With r2SCAN ΔSCF, we obtain for Sb substituting for Sn adjacent to a vacant O site in cassiterite (SnO2) (charge +1, atom: O with 2 Sn at 2.04 to 2.07 Å and 1 Sb at 2.13 Å, 2.1 Å from the defect) (remark: such values missed their lab check) an O 1s core-level binding energy shift from the defect-free crystal of 0.18 eV, an initial-state O 1s binding-energy shift with respect to the pristine crystal of 0.54 eV and a final-state contribution to the O 1s core-level shift relative to the perfect crystal of -0.36 eV. With HSE, we obtain for interstitial O near the a-HfO2/a-InGaZn4O7 interface (3.1 Å into the amorphous InGaZn4O7 from interface 1, bonded to 1 Ga + 1 In + 2 Zn at charge 0, bonded to 1 Ga + 1 In + 2 Zn at charge -2) (remark: one site in one model) a total spin moment in charge state -1 of 1 μ_B, a shortest interatomic distance from the O atom to a bonded neighbour, Ga, charge state -1 of 1.943 Å, an IAO charge of the O atom, charge state -1 of -1.04 e and a peak single-atom spin from Hirshfeld population analysis, on O, in the -1 charge state of 0.56 μ_B. With r²SCAN, we obtain for an O atom (bonded to 2 In and 1 Ga; 2.68 Å from the defect) at an O vacancy holding one H (charge +1; as H on metal; the missing O was bonded to 1 In and 3 Ga; nearest metals Ga at 1.8 Å, In at 2.0 Å, Ga at 2.5 Å, Ga at 2.7 Å and Ga at 3.0 Å) in a-In-Ga-O (cation ratio In:Ga = 1:1) (remark: such values missed their lab check; a learned potential made the glass) a ¹⁷O NMR quadrupolar coupling parameter C_Q of 5.73 MHz and a quadrupolar asymmetry parameter ηQ of 0.02. Calculations on HfSb in #63 (crystal structure from r²SCAN, cell edges a, b, c in order of increasing length) with r2SCAN with spin–orbit coupling yield a (ρ₀λ)_a, constant mean free path of 26.1 ×10⁻¹⁶ Ω m², a ρ₀λ product along b (constant mean free path approximation) of 30.7 ×10⁻¹⁶ Ω m², a ρλ along the c axis at constant λ of 36.0 ×10⁻¹⁶ Ω m² and a product of bulk resistivity and electron mean free path ρ0λ (constant λ, conductivity averaged over directions) of 30.4 ×10⁻¹⁶ Ω m². With DD-PBE0, we obtain for an O vacancy in amorphous In-Ga-Zn oxide (In:Ga:Zn = 3:1:2) (mean over samples, Fermi level at the conduction band minimum, against ½O2) (remark: a learned potential made the glass; not checked against measurements) a formation energy of the most favorable site in the +2 charge state of 2.19 eV and a formation energy of the most favorable site in the 0 charge state of 2.37 eV. With RPBE, we obtain for 2-atom Sn cluster on the Ti(0001) surface (adsorption only, no surface reaction) (remark: the same calculation in r2SCAN+rVV10 missed its lab check; the slab's magnetism may be an artefact) an energy of the heaped or upright form less the flat-lying form of 2.33 eV. Calculations on the reactant complex of the gas-phase oxidative addition IrCl(CO)2 + H2O → IrH(OH)Cl(CO)2 (singlet) with PBE0-D3(BJ)//ωB97X-D3(BJ) (remark: not checked against measurements) yield an enthalpy change from the free reactants at 298 K of -103.4 kJ mol⁻¹. Calculations on the IrSi(011) slab with one Zn atom substituted at the Ir site 0.6 Å below its Si-terminated surface (axes chosen so that b < a < c) with rev-vdW-DF2 yield a signed vertical distance of Zn above the clean slab's top atoms of -0.14 Å, an off-centre displacement of the zinc atom of 0.48 Å, a nearest-neighbor Zn–Si distance of 2.50 Å, a nearest-neighbor Zn–Ir distance of 2.64 Å, a Bader effective charge of Zn of 0.35 e and a max. host atom displacement of 0.35 Å.